First-principles data

Q: What does DFT (PBEsol) give for a-Ti$_{48}$Al$_{12}$C$_{40}$ (melted and then quenched) (remark: some light atoms bonded to each other; a learned potential made the glass)?
A: The density of states at the Fermi level is 0.52 states/(eV atom).

Task: estimate the HSE06 on r2SCAN geometries result for an O atom (bonded to 2 In and 2 Zn; 3.04 Å from the defect) at an O vacancy (charge 0; the missing O was bonded to 3 In; nearest metals In at 1.5 Å, In at 2.2 Å, In at 2.6 Å, In at 3.5 Å and Zn at 3.5 Å) in In-Ga-Zn oxide (amorphous, 5:1:6 metal atomic ratio) (remark: such values missed their lab check; a learned potential made the glass; includes a lasting rearrangement of the glass; the sign means little, as η is near 1).
Answer: quadrupole coupling C_Q of ¹⁷O -2.63 MHz

Task: estimate the hybrid DFT (HSE06) result for a Zn–Zn defect pair ($\mathrm{Zn_{Ga}}$–$\mathrm{Zn_{Ga}}$) in zinc blende GaP (-1 charge state, S = 1/2, near-C2v symmetry) (remark: probably depends on the cell's size).
Answer: net spin on all the Ga atoms 0.06 electrons, net spin on all the P atoms 0.87 electrons and net spin on all the Zn atoms 0.07 electrons

Task: estimate the TASK result for an N vacancy near the SiO$_2$/GaN interface, polar faces of GaN (d = 5.9 Å from interface 2 into GaN, (000-1) N-face of GaN abutting SiO$_2$, NN: 4 Ga) (remark: one site in one model; the same calculation in HSE06 missed its lab check).
Answer: effective correlation energy U (charge +1) 2.53 eV and effective correlation energy U (charge 0) 0.06 eV

Q: What does optB88-vdW//rev-vdW-DF2 give for the reaction (Cp)* → cyclo[CCHCHCHCH]* + H* on Si-terminated MnP-type RhSi(011) (axes b < a < c) precovered with 12.6 Si per nm² (surface cell area 1.58 nm²) (remark: not checked against measurements; the surface itself rearranges; the search may have missed a lower arrangement of the layer)?
A: The reaction energy (each species adsorbed separately) is -0.20 eV.

Task: estimate the r2SCAN+rVV10 on rev-vdW-DF2 geometries result for an ordered monolayer of the carboxylic acid C13H10O2 (R-COOH → RCOO* + H*, R = biphenyl-4-yl, H* on a surface anion) on bare m-ZrO$_2$(-111) surface (remark: this kind of calculation missed its lab check).
Answer: packing density with the lowest energy per molecule (out of 2.25 and 4.51) 2.25 molecules/nm²

Task: estimate the DFT (r2SCAN) result for an O atom (bonded to 2 Ga and 2 Zn; to 3 Ga without the defect; 2.67 Å from the defect) at interstitial H (charge -1; as H on metal; nearest metals Zn at 1.7 Å, Ga at 1.7 Å, Ga at 3.2 Å, Ga at 3.3 Å and Ga at 3.4 Å) in amorphous oxide of Ga and Zn in the atomic ratio 2:1 (remark: such values missed their lab check; a learned potential made the glass; usually not the lowest form at this charge; includes a lasting rearrangement of the glass).
Answer: quadrupole coupling C_Q of ¹⁷O 3.96 MHz and field-gradient asymmetry η 0.30

Task: estimate the DFT (r2SCAN) result for a Sc–Mg defect pair ($\mathrm{Sc_{Si}}$–$\mathrm{Mg_{Si}}$) in 4H-SiC (4H polytype, charge -1, Cs symmetry, local vibrational mode: the 3rd highest of 3, mostly of atoms other than the defect's Mg, in a phonon gap) (remark: the ground state's spin is unsure).
Answer: share of the mode's kinetic energy (on a C 2.10 Å from the defect's Mg) 0.53, share of the mode's kinetic energy (on a nearby Si, the higher in share of 2 such) 0.07, share of the mode's kinetic energy (on a nearby Si, the lower in share of 2 such) 0.07, share of the mode's kinetic energy (on a C 2.08 Å from the defect's Mg) 0.04 and share of the mode's kinetic energy (on the defect's Mg) 0.04

Q: What does r2SCAN+rVV10 give for a lone Ni adatom on biaxially stretched graphene (3% tensile strain)?
A: The distance to the nearest C atom (at the easiest hop's saddle) is 1.90 Å, the height above the clean surface's outermost atom (at the easiest hop's saddle) is 1.79 Å, the Bader charge (at the easiest hop's saddle) is 0.40 e and the magnitude of its Hirshfeld spin moment (at the easiest hop's saddle) is 0.00 μB.

Task: estimate the r2SCAN on r2SCAN+rVV10 geometries result for a C atom (bonded to 3 H and O; one of 4 alike) of intact adsorbed Ti(OMe)4 on Ir(111)-(2×2) with 0.25 ML of O in fcc sites (coverage 0.98 × 10¹⁴ cm⁻²) (remark: a bond of the surface opens).
Answer: Bader charge of C (ground state) 0.46 e, Bader charge of C (with the core hole, counting its charge) -0.61 e, adsorbate's gain of Bader electrons with the core hole (which overstates the charge transfer) 0.47 and range of the initial-state C 1s shifts over the like atoms (highest less lowest) 0.47 eV

Task: estimate the r2SCAN+rVV10 result for P on the Ga site ($\mathrm{P_{Ga}}$) in ordered Ga$_{0.5}$Al$_{0.5}$Sb (#115) (alloy with an ordered atomic arrangement).
Answer: Bader charge of the P atom (defect charge +2) -0.53 e, Bader charge of the P atom (defect charge +1) -0.42 e and Bader charge of the P atom (defect charge 0) -0.33 e

Q: What does PBEsol (partly with r2SCAN force constants) + T-matrix and Boltzmann transport give for interstitial B in wurtzite GaN (P63mc) (charge +1, no free-carrier scattering, 1e20 defects/cm³) (remark: the same calculation in r2SCAN missed its lab check on dopants that give free carriers; the defect's scattering is probably a little low)?
A: The mean phonon-defect scattering rate from the force-constant change alone (1 THz) is 0.14 ns⁻¹, the mean phonon-defect scattering rate from the force-constant change alone (1.5 THz) is 0.79 ns⁻¹, the mean phonon-defect scattering rate from the force-constant change alone (2 THz) is 3.2 ns⁻¹, the mean phonon-defect scattering rate from the force-constant change alone (3 THz) is 42 ns⁻¹, the mean phonon-defect scattering rate from the force-constant change alone (4 THz) is 100 ns⁻¹ and the mean phonon-defect scattering rate from the force-constant change alone (6 THz) is 47 ns⁻¹.

Q: What does PBEsol on HSE06 geometries give for a Si–Mg defect pair ($\mathrm{Si_{Hf}}$–$\mathrm{Mg_{Hf}}$) in monoclinic HfO$_2$ (charge -1, spin 1/2, about C1 symmetry, nucleus: Hf with 7 O at 2.00 to 2.26 Å, 2.2 Å from the atom with the most spin) (remark: this charge is never the stable one; the isotropic part lacks core polarization)?
A: The isotropic ¹⁷⁷Hf hyperfine coupling a is -15.7 MHz and the axial ¹⁷⁷Hf hyperfine coupling b (A∥ = a + 2b) is -0.48 MHz.

Task: estimate the RPBE//rev-vdW-DF2 result for O$_2$/Ru(10-15) with 1.8 preadsorbed C6H5C2H5 per nm² (1.69 nm² cell, PhEt: ethylbenzene) (remark: the same calculation in rev-vdW-DF2 missed its lab check on clean surfaces; an adsorbed state may be short-lived; only a state on top of the layer, and a chemisorbed one may have been missed; it may split as it lands).
Answer: adsorption energy (negative if bound) -0.08 eV

Task: estimate the DFT (r2SCAN) result for Mo-doped rutile GeO$_2$ (P42/mnm) with 4.17% of the Ge sites substituted (1.5×10²¹ cm⁻³) (neutral dopants on a regular lattice, r2SCAN cell of the dopant-free crystal, SOC off) (remark: not checked against measurements).
Answer: calculated mean energy of the second-lowest majority-spin impurity band in the gap (above the valence band edge) 2.01 eV, calculated bottom of the second-lowest majority-spin impurity band in the gap (above the valence band edge) 1.98 eV, calculated top of the second-lowest majority-spin impurity band in the gap (above the valence band edge) 2.04 eV, filling of the second-lowest majority-spin impurity band in the gap 100 %, share on Mo of the second-lowest majority-spin impurity band in the gap 69 % and share on Mo's neighbors of the second-lowest majority-spin impurity band in the gap 21 %

Task: estimate the G0W0@ωB97X-D3(BJ)//ωB97X-D3(BJ) result for gaseous CoCl2(OMe2) (name: dichloro(dimethyl ether)cobalt) (remark: not checked against measurements).
Answer: binding energy of occupied level 7 (counted from the highest, with levels of like energy grouped) 11.2 eV, binding energy of occupied level 8 (counted from the highest, with levels of like energy grouped) 11.4 eV, binding energy of occupied level 9 (counted from the highest, with levels of like energy grouped) 11.7 eV, binding energy of occupied level 10 (counted from the highest, with levels of like energy grouped) 11.8 eV, binding energy of occupied level 11 (counted from the highest, with levels of like energy grouped) 11.9 eV and binding energy of occupied level 12 (counted from the highest, with levels of like energy grouped) 12.1 eV